Computed values

Q: What does HSE06-D3(BJ)//r2SCAN+rVV10 give for MoO2Cl2 adsorbed on a full inhibitor layer of butylphosphonic acid (bound by BuPO3H2 + OH* → PC4H10O3* + H2O; 3.3 per nm²), less one molecule per cell, on OH-terminated amorphous HfO2 (6.7 OH nm⁻²) (A = 1.19 nm² per cell) (remark: not checked against measurements; one patch of a glass that a learned potential made)?
A: The molecular adsorption energy (negative if bound) is -1.26 eV.